DFT results

| crystal | space group | system | theory | remark | isotropic ¹⁸¹Ta hyperfine coupling a [MHz] |
|---|---|---|---|---|---|
| α-Al2O3 | R-3c, #167 | substitutional tantalum on the aluminum site (Ta_Al), charge -3, spin 1/2, about C1 symmetry, nucleus: Ta with 6 O at 2.10 to 2.24 Å, part of the defect and with the most spin | DD-PBE0 on HSE06 geometries | transition-metal guests' couplings missed their lab check; this charge is never the stable one; much of the isotropic part may be the PAW potential's error; the PAW potential made test molecules' isotropic parts too large; the orbital term is left out, and may be large; the isotropic part lacks core polarization | -302 |
| monoclinic HfO2 | P21/c | Sr on Hf's site next to Ta on Hf's site, charge -2, spin 1/2, about C1 symmetry, nucleus: Ta with 7 O at 1.94 to 2.29 Å, part of the defect and with the most spin | PBEsol on HSE06 geometries | transition-metal guests' couplings missed their lab check; much of the isotropic part may be the PAW potential's error; the PAW potential made test molecules' isotropic parts too large; the orbital term is left out, and may be large; the isotropic part lacks core polarization | -262 |
| monoclinic ZrO2 | P21/c | Mg on Zr's site next to Ta on Zr's site, charge 0, spin 1/2, about C1 symmetry, nucleus: Ta with 7 O at 1.87 to 2.29 Å, part of the defect, 4.26 Å from the atom with the most spin | DD-PBE0 on HSE06 geometries | transition-metal guests' couplings missed their lab check; this charge is never the stable one; the PAW potential made test molecules' isotropic parts too large; the isotropic part lacks core polarization | -0.35 |